Simulation summary

[r2SCAN meta-GGA] In2Ga3P4As (Cm), neutral Ga vacancy (site 2 of 3), 30-atom cell: mean outward relaxation of the nearest neighbours around the defect = -0.106 angstrom, maximum atomic displacement in the host lattice = 0.144 angstrom
[r2SCAN meta-GGA] hexagonal ZnNi3Si2 (P6/mmm), neutral vacancy on the Zn sublattice, 36-atom cell: mean outward relaxation of the nearest neighbours around the defect = 0.004 angstrom, maximum atomic displacement in the host lattice = 0.067 angstrom
[r2SCAN meta-GGA] tetragonal GaFeMn2C (P4/mmm), neutral vacancy on the Fe sublattice, 30-atom cell: mean outward relaxation of the nearest neighbours around the defect = -0.148 angstrom, maximum atomic displacement in the host lattice = 0.148 angstrom
[r2SCAN meta-GGA] YAuIn (P31m), neutral Au vacancy (next to 6 In and 3 Y), 27-atom cell: mean outward relaxation of the nearest neighbours around the defect = -0.097 angstrom, maximum atomic displacement in the host lattice = 0.261 angstrom
[r2SCAN meta-GGA] tetragonal In4CuPd (I422), neutral vacancy on the Cu sublattice, 24-atom cell: mean outward relaxation of the nearest neighbours around the defect = -0.038 angstrom, maximum atomic displacement in the host lattice = 0.051 angstrom
[r2SCAN meta-GGA] rhombohedral Al2Ti5C2N (R-3m), neutral vacancy on the Al sublattice, 40-atom cell: mean outward relaxation of the nearest neighbours around the defect = -0.004 angstrom, maximum atomic displacement in the host lattice = 0.048 angstrom
[r2SCAN meta-GGA] Ge3Si (R3m), neutral Ge vacancy (site 4 of 6), 72-atom cell: mean outward relaxation of the nearest neighbours around the defect = -0.609 angstrom, maximum atomic displacement in the host lattice = 2.307 angstrom
[r2SCAN meta-GGA] rhombohedral Co4ZrHf3 (R-3m), neutral vacancy on the Hf sublattice (site 1 of 2), 32-atom cell: mean outward relaxation of the nearest neighbours around the defect = 0.116 angstrom, maximum atomic displacement in the host lattice = 0.153 angstrom
[r2SCAN meta-GGA] tetragonal In3PAsSb (P-4m2), neutral vacancy on the In sublattice (next to 2 As and 2 P), 24-atom cell: mean outward relaxation of the nearest neighbours around the defect = -0.151 angstrom, maximum atomic displacement in the host lattice = 0.261 angstrom
[r2SCAN meta-GGA] trigonal Ni4Pt3Ge4 (P3m1), neutral vacancy on the Pt sublattice (14-fold site), 33-atom cell: mean outward relaxation of the nearest neighbours around the defect = -0.078 angstrom, maximum atomic displacement in the host lattice = 0.479 angstrom
[r2SCAN meta-GGA] tetragonal CoRhP (P4/nmm), neutral vacancy on the Co sublattice, 24-atom cell: mean outward relaxation of the nearest neighbours around the defect = -0.044 angstrom, maximum atomic displacement in the host lattice = 0.079 angstrom
[r2SCAN meta-GGA] tetragonal Rh5VSc2B2 (P4/mbm), neutral vanadium-on-Rh antisite (14-fold site), 40-atom cell (remark: doubtful: a label or description may not fit the structure that was computed): mean outward relaxation of the nearest neighbours around the defect = -0.005 angstrom
[r2SCAN meta-GGA] tetragonal Mg2Sr3 (P4/mmm), neutral vacancy on the Sr sublattice (site 3 of 4), 40-atom cell: mean outward relaxation of the nearest neighbours around the defect = -0.336 angstrom, maximum atomic displacement in the host lattice = 0.654 angstrom
[r2SCAN meta-GGA] cubic Cu4I3Cl (P-43m), neutral vacancy on the I sublattice, 32-atom cell (remark: doubtful: a reported test of magnetic order or of stability may not show what is said of it): mean outward relaxation of the nearest neighbours around the defect = 2.065 angstrom, maximum atomic displacement in the host lattice = 2.071 angstrom
[DFT (PBEsol)] Na2CdGeSe4 (I-4), neutral Na vacancy (site 1 of 2), 32-atom cell: mean outward relaxation of the nearest neighbours around the defect = -0.252 angstrom, maximum atomic displacement in the host lattice = 0.701 angstrom
[r2SCAN meta-GGA] TaNb7As3P5 (C2), neutral P vacancy (site 1 of 3), 32-atom cell: mean outward relaxation of the nearest neighbours around the defect = 0.037 angstrom, maximum atomic displacement in the host lattice = 0.093 angstrom
[r2SCAN meta-GGA] hexagonal HfLaGe3 (P63/mmc), neutral vacancy on the La sublattice, 30-atom cell: mean outward relaxation of the nearest neighbours around the defect = -0.071 angstrom, maximum atomic displacement in the host lattice = 0.105 angstrom
[r2SCAN meta-GGA] monoclinic BiAg2Pd5 (C2/m), neutral Bi-on-Ag antisite, 32-atom cell: mean outward relaxation of the nearest neighbours around the defect = 0.033 angstrom, maximum atomic displacement in the host lattice = 0.108 angstrom
[DFT (PBEsol)] CaSb2S4 (P1), neutral S vacancy (site 5 of 8), 28-atom cell: mean outward relaxation of the nearest neighbours around the defect = -0.023 angstrom, maximum atomic displacement in the host lattice = 1.254 angstrom
[r2SCAN meta-GGA] orthorhombic Rh2IrW (Amm2), neutral Rh-on-W antisite (site 1 of 2), 32-atom cell: mean outward relaxation of the nearest neighbours around the defect = 0.012 angstrom, maximum atomic displacement in the host lattice = 0.032 angstrom
[r2SCAN meta-GGA] tetragonal BiSn5Y8 (I-4), neutral Y-on-Sn antisite (site 2 of 2), 28-atom cell: mean outward relaxation of the nearest neighbours around the defect = 0.105 angstrom, maximum atomic displacement in the host lattice = 0.683 angstrom
[DFT (PBEsol)] double perovskite RuGdSr2O6, neutral Sr-on-Ru antisite, 40-atom cell (remark: not the ground state): mean outward relaxation of the nearest neighbours around the defect = 0.335 angstrom, maximum atomic displacement in the host lattice = 0.611 angstrom
[r2SCAN meta-GGA] C14 Mn2Nb, neutral vacancy on the Mn sublattice (site 2 of 2), 36-atom cell: mean outward relaxation of the nearest neighbours around the defect = -0.067 angstrom, maximum atomic displacement in the host lattice = 0.081 angstrom
[r2SCAN+D3(BJ)] trigonal ZrHf3S2Se6 (P3m1), neutral vacancy on the Se sublattice (site 6 of 6), 36-atom cell: mean outward relaxation of the nearest neighbours around the defect = 0.305 angstrom, maximum atomic displacement in the host lattice = 0.328 angstrom
[r2SCAN meta-GGA] triclinic Hf5C3Sn2 (P-1), neutral Sn-on-Hf antisite (site 2 of 3), 30-atom cell: mean outward relaxation of the nearest neighbours around the defect = 0.102 angstrom, maximum atomic displacement in the host lattice = 0.137 angstrom
[r2SCAN meta-GGA] rhombohedral Ga2Hf5N3 (R-3m), neutral vacancy on the Hf sublattice (site 1 of 3), 40-atom cell: mean outward relaxation of the nearest neighbours around the defect = 0.127 angstrom, maximum atomic displacement in the host lattice = 0.129 angstrom
[r2SCAN meta-GGA] rhombohedral Au3Sc4Ge (R-3m), neutral vacancy on the Sc sublattice (14-fold site), 32-atom cell: mean outward relaxation of the nearest neighbours around the defect = -0.047 angstrom, maximum atomic displacement in the host lattice = 0.675 angstrom
[r2SCAN meta-GGA] tetragonal PtCoW2 (I4/mmm), neutral Co-on-W antisite, 36-atom cell: mean outward relaxation of the nearest neighbours around the defect = -0.022 angstrom, maximum atomic displacement in the host lattice = 0.044 angstrom
[r2SCAN+D3(BJ)] monoclinic TiHf3Se6Te2 (P2/m), neutral vacancy on the Se sublattice (next to 2 Hf and 1 Ti), 24-atom cell: mean outward relaxation of the nearest neighbours around the defect = 0.310 angstrom, maximum atomic displacement in the host lattice = 0.381 angstrom
[r2SCAN meta-GGA] tetragonal NbTa2 (I4/mmm), neutral vacancy on the Nb sublattice, 27-atom cell: mean outward relaxation of the nearest neighbours around the defect = -0.103 angstrom, maximum atomic displacement in the host lattice = 0.103 angstrom
[r2SCAN meta-GGA] rhombohedral IrSc3O6 (R-3), neutral vacancy on the Ir sublattice (site 2 of 2), 40-atom cell: mean outward relaxation of the nearest neighbours around the defect = 0.243 angstrom, maximum atomic displacement in the host lattice = 0.264 angstrom
[r2SCAN meta-GGA] tetragonal In3AgTi4 (I4/mmm), neutral In-on-Ti antisite, 32-atom cell: mean outward relaxation of the nearest neighbours around the defect = 0.032 angstrom, maximum atomic displacement in the host lattice = 0.108 angstrom